RPBE gives a 4-atom Ta cluster on Ir(111) (unreacted with the surface) (remark: the same calculation in r2SCAN+rVV10 missed its lab check; rests on an intact structure that is metastable against reacting with the surface) an energy of the heaped or upright form less the flat-lying form of 1.06 eV.

r2SCAN predicts that the intrinsic stacking fault on (111) in a random fcc Cu0.833Zn0.167 alloy (without segregation) (remark: this method missed its lab check) has a stacking fault energy of 6.7 mJ/m².

rev-vdW-DF2//r2SCAN+rVV10 gives the reaction O-[C4H12NSi]* + HfCp2Me2 → O-Hf(C5H5)2Me* + [C4H12NSi]Me (HfCp2Me2 = bis(cyclopentadienyl)dimethylhafnium) at a full inhibitor layer of bis(dimethylamino)dimethylsilane (bound by SiMe2(NMe2)2 + H* → SiC4H12N* + C2H7N; 1.7 per nm²), less one molecule per cell, on amorphous HfO2 with 6.7 OH per 100 Å² of surface (in-plane cell area 1.19 nm²) (remark: not checked against measurements; an unconfirmed saddle; one patch of a glass that a learned potential made; other bonds change too) an apparent activation energy relative to the separated reactants of 1.69 eV and an activation energy from the adsorbed state of 2.69 eV.

LDA predicts that monoclinic (P21/c) ZrO2 with Gd on 6.25% of the cation sites, Ce on 3.12% of the cation sites and compensating vacancies on 1.56% of the O sites (stress-free, one quasi-random Zr29Gd2CeO63 cell) (remark: not checked against measurements) has an average high-frequency dielectric constant ε_∞ of 5.32.

HSE06 on r2SCAN geometries gives a Zn atom (bonded to 4 O; to 5 O without the defect; 2.39 Å from the defect) at an O vacancy (charge 0; the missing O was bonded to 1 In and 2 Zn; nearest metals In at 1.2 Å, Zn at 2.3 Å, Zn at 2.4 Å, In at 3.0 Å and Zn at 3.1 Å) in amorphous In-Ga-Zn oxide (In:Ga:Zn = 2:1:3) (remark: such values missed their lab check; a learned potential made the glass; includes a lasting rearrangement of the glass) a nuclear quadrupole coupling constant C_Q of ⁶⁷Zn of 49.9 MHz.

PBEsol predicts that diffusion of interstitial K in α-germanium (path: the lowest for long-range travel, charge +1) has a migration barrier of 1.28 eV.

HSE06 gives the As–P complex (As_Si–P_Si) in α-quartz silica in P3221, no. 154 (charge -1, spin 1/2, about C1 symmetry, nucleus: O with 2 Si at 1.61 to 1.64 Å, 3.19 Å from the atom with the most spin) (remark: this charge is never the stable one) an isotropic hyperfine interaction with the oxygen-17 nucleus of -9.56 MHz, a ¹⁷O anisotropic hfi parameter (A∥ − a)/2 of -3.53 MHz, a nuclear quadrupole coupling constant of ¹⁷O of -5.42 MHz, a quadrupole asymmetry parameter of 0.35, a spin-up minus spin-down electron count in the atom's Voronoi cell of 0.038 electrons and a s-projected spin magnetization within the atom's PAW sphere of 0.001 electrons.

rev-vdW-DF2//r2SCAN+rVV10 gives Si0.5Ge0.5(100) with OH on each dimer's Si and H on its Ge, on alternate sides of the row, with adsorbed HfCl4 (0.82 intact molecules per nm²) (remark: not checked against measurements; one random arrangement of the alloy) an adsorption energy, negative when adsorption is favourable of -1.05 eV.

PBE0-D3(BJ) predicts that the gas-phase reaction Sb(NEtMe)3 + H2O → Sb(NEtMe)2(OH) + HNEtMe (remark: not checked against measurements) has a reaction enthalpy ΔH_r at T = 298 K of -24.7 kJ mol⁻¹ and a ΔS of reaction at T = 298 K and p = 1 bar of 41 J/(mol K).

HSE06 on r2SCAN geometries predicts that an O atom (bonded to 2 In and 2 Zn; 2.74 Å from the defect) at an O vacancy holding one H (charge -1; as H on metal; the missing O was bonded to 1 In, 1 Ga and 2 Zn; nearest metals In at 1.7 Å, In at 2.1 Å, Zn at 2.2 Å, Ga at 2.7 Å and Zn at 3.2 Å) in amorphous In-Ga-Zn oxide (In:Ga:Zn = 1:1:2) (remark: such values missed their lab check; a learned potential made the glass; metals trap two of the electrons, and in HSE06 such forms are almost never as stable as charge +1; includes a lasting rearrangement of the glass) has a ¹⁷O quadrupole coupling constant (C_Q) of -2.88 MHz.

LDA predicts that monoclinic P21/c ZrO2 doped with 6.25% Ti on the cation sites (in-plane lattice fixed to the polar phase's (111) plane at +2% biaxial strain, most stable orientation of this phase, one Zr30Ti2O64 special quasirandom structure) (remark: not checked against measurements) has a mean static dielectric constant at fixed strain of 22.2, a static ε^S_33 in the film frame, long axis at ~55° and twofold axis at ~55° to the film normal, normal within the obtuse monoclinic angle of 22.9, an average high-frequency dielectric constant ε_∞ of 5.61, a lowest principal static κ at fixed strain of 18.2, a median principal value of the static relative permittivity tensor, constant strain of 23.6 and a largest principal static dielectric constant at fixed strain of 24.8.

PBE0-D3(BJ) on r2SCAN+rVV10 geometries predicts that the reaction S-S + HF → S-F + H-S of one molecule with one S-S bond in a-GeS2 (at one 2.06 Å bond picked for a low transition state, with the attacked S bonded to 2 S, and the leaving S to 1 S and 1 Ge at an angle of 96° to the bond) (remark: the same calculation in r2SCAN+rVV10 missed its lab check on reaction energies; a learned potential made the glass) has a reaction energy relative to the gas-phase molecule and the pristine glass (negative = exothermic) of 1.35 eV.

HSE06 ΔSCF on r2SCAN geometries predicts that a Ga atom (neighbours O at 1.81, 1.82 and 1.90 Å; H at 1.61 Å; nearest metal Zn at 2.77 Å; 1.61 Å from the defect) at an O vacancy holding one H (charge +1; as H on metal; the missing O was bonded to 1 In, 2 Ga and 1 Zn; nearest metals Ga at 1.8 Å, Ga at 2.1 Å, In at 2.2 Å, Zn at 2.4 Å and Zn at 3.6 Å) in amorphous In-Ga-Zn oxide (In:Ga:Zn = 1:2:1) (remark: not checked against measurements; a learned potential made the glass; without the cell's charged background, about 0.2 eV higher per unit of positive charge) has a Ga 2p chemical shift in binding energy, referenced to the average of all Ga sites in the defect-free film of 0.02 eV.

LAK ΔSCF on r2SCAN geometries predicts that an Al atom (bonded to 4 O at 1.79 to 1.82 Å; 2.7 Å into the amorphous Al2O3 from the electrode's outer plane) in a stack of metal-insulator-metal stack (amorphous Al2O3, TiN(001) electrodes) (remark: atoms' shifts narrowly missed their lab check; one small model of the interface; the stack has a lower, rebuilt form; the shift's zero is unsure by a few tenths of an eV; the frozen core made Al's shifts 12% off in test molecules) has a ΔE_B(Al 2p) relative to the a-Al2O3 average taken 3–5.5 Å from the metal electrode of -0.03 eV.

optB88-vdW//r2SCAN+rVV10 predicts that a full inhibitor layer of FC6H4NH2 (bound by FC6H4NH2 → C6H5NF* + ½ H2) on Ru (0001), bare (lateral cell area 1.57 nm², 2.5 molecules per square nanometre) (remark: r2SCAN+rVV10 missed its lab check on layers' densities and losses) has a mean ΔE_rxn per molecule of -1.71 eV and a reaction energy of putting back the most weakly held molecule of -0.86 eV.

r2SCAN+rVV10 gives the reaction Si3H8(g) → Si2H5* + SiH3* (dissociative adsorption) at the two atoms of the upper terrace's last dimer (bare Si and bare Si) on otherwise H-covered Si(001)-2×1 with rebonded SB steps (4.73 nm² cell) (remark: this method missed its lab check on barriers) an activation barrier relative to the adsorbed state of 0.48 eV, a TS energy vs. separated reactants of 0.03 eV, a reverse activation energy of 2.64 eV and an energetic span of the reaction path (largest rise from any state to a later one) of 0.48 eV.

r2SCAN with HSE06 band edges + a polaron self-interaction correction gives Al-site Be (Be_Al) in magnesium aluminate spinel in Fd-3m, no. 227 (remark: the host's gap may be too narrow; this method missed its lab check) an acceptor ionization energy (0/1−) of 2.33 eV and a transition level ε(0/1−) measured down from the CBM of 4.85 eV.

r2SCAN with HSE06 band edges gives Nb-site Sc (Sc_Nb) in B-niobium pentoxide (remark: less sure for a partly filled d or f shell; the host's gap is unsure) a transition level ε(0/2−) measured from the VBM of 1.11 eV and a transition level ε(0/2−) measured down from the CBM of 2.96 eV.

r2SCAN predicts that a N-on-Si antisite defect (N_Si) in beta-silicon nitride (charge +2, Cs symmetry, local vibrational mode: the highest of 4) has a harmonic vibrational wavenumber of 1201 1/cm, a harmonic wavenumber after ¹⁴N → ¹⁵N isotopic substitution at the defect N atom of 1178 1/cm and a harmonic wavenumber ν̃ with one nitrogen-14 atom 1.35 Å from the defect's nitrogen replaced by nitrogen-15 of 1195 1/cm.

RPBE ΔSCF on r2SCAN+rVV10 geometries predicts that a surface Mo atom (bonded to 10 Mo, and to O of the adsorbate; level with the adsorbate-free surface's top heavy atom; one of 3 alike) beside intact adsorbed OH on bare (110)-oriented molybdenum surface (0.89 nm⁻² coverage) has a Mo 3d5/2 core-level binding energy relative to E_F (calibrated against one experimental peak) of 227.81 eV and a binding energy offset of the molybdenum 3d5/2 photoemission peak from the substrate's own peak of -0.08 eV.

r2SCAN with semicore states predicts that an In atom (bonded to 5 O at 2.04 to 2.22 Å) in amorphous In-Ga-Zn oxide (In:Ga:Zn = 2:1:1) (defect-free, quenched sample 2) (remark: such values missed their lab check, which had only other elements; a learned potential made the glass) has a C_Q (e²qQ/h) of ¹¹⁵In of 301 MHz.

r2SCAN + Landauer transport gives S substituting for Al at the Σ3 (111)[1-10] symmetric tilt grain boundary in CsCl-type NiAl (7.04 solute atoms per nm²) (remark: this method missed its lab check on pure metals' clean boundaries; the solute changed the boundary's structure; may not be converged) a RA_doped − RA_clean of 1.07 fΩ m², a resistance-area product of 1.77 fΩ m², a mean electron reflectivity of 65.7 % and a Landauer conductance per unit cross-sectional area of 0.3705 ×10¹⁵ S/m².

PBEsol gives planar-constrained hexagonal h-GaN with 33.3% of the cations replaced by Y (Ga32Y16N48 SQS supercell, one configuration, coherent with wurtzite (0001) at +3% biaxial strain) (remark: not checked against measurements) an energy relative to the wz film of 199.8 meV per formula unit.

rev-vdW-DF2 gives the reaction CH3CH(CH3)NCH(O)CHNCH(CH3)CH3* → iPr-dad* + O* on Ni(111) (iPr-dad: 1,4-diisopropyl-1,4-diazabutadiene) a transition-state C–O bond length for the bond being broken of 1.73 Å, a magnitude of the imaginary vibrational wavenumber at the saddle point, slab kept rigid of 385 1/cm, a total net Bader charge of the adsorbed species in the TS geometry of -1.27 e and a zero-point energy contribution to the forward activation barrier of -0.05 eV.